First-principles data

According to GGA-PBEsol, HfTiSi2S8 [I-4m2, tetragonal] (under uniaxial strain of -2.25% in the [100] direction, other dimensions fixed) has a wavenumber of the lowest-lying optical phonon at the Brillouin zone centre (negative if imaginary) of -68.27 1/cm.